Simulation summary

1. bare monoclinic HfO2(-111), surface Hf atom (bonded to 6 O, and to N of the adsorbate; 0.8 Å below the adsorbate-free surface's top heavy atom; one of 2 alike) beside intact adsorbed Hf(NMe2)4, coverage 0.76 per nm²: r2SCAN ΔSCF on r2SCAN+rVV10 geometries (remark: its lab check passed, but had no case like this; less sure for a transition metal in a compound) core-level Hf 4f7/2 binding-energy shift (relative to the substrate's own line) -0.23 eV, initial-state part of the Hf 4f7/2 shift (relative to the substrate's own line) -0.22 eV, final-state (screening) part of the Hf 4f7/2 shift (relative to the substrate's own line) -0.01 eV
2. α-cristobalite SiO2(101) with 4.9 single silanols per nm², Hf atom (in C4H9Cl2HfO; bonded to O and 2 Cl, and to 2 O of the surface) of the adsorbed product of the step O-HfCl3* + tBuOH → O-HfCl2(OtBu)* + HCl (earlier: HfCl4 binds at O-H and loses Cl as HCl), coverage 0.61 per nm²: PBEsol ΔSCF on r2SCAN+rVV10 geometries (remark: not checked against measurements; the product may have lower forms; less sure for a transition metal in a compound) core-level Hf 4f7/2 binding-energy shift (relative to Hf bonded to 4 Cl in gaseous HfCl4) -1.52 eV